DFT results

compound	symmetry	theory	remark	net magnetization [μ_B/atom]
CaMnC	P42/nnm	r2SCAN+rVV10	-	0.00
Ti3SiN	Cmcm	LDA	-	0.00
PdRh2Se4	C2/m	r2SCAN+rVV10	-	0.00
Er3As2Te	P-3m1	r2SCAN+rVV10	4f moments left out	0.00
Y2MgCu4Ge4	Immm	r²SCAN	-	0.00
Y4C2I5	C2/m	r2SCAN+rVV10	-	0.00
Hf5ZrN5	C2/m	r2SCANh	-	0.00
HfNb5C6	C2/m	GGA-PBEsol	-	0.00
Na16Pt7SnH16F64	C2/m	r²SCAN	-	0.00
Zn2TeO5	C2/c	HSE06+D3	-	0.00
Mo16Ni31Ru	Fmm2	r²SCAN	-	0.00
PbCN2	R-3m	r2SCAN+rVV10	-	0.00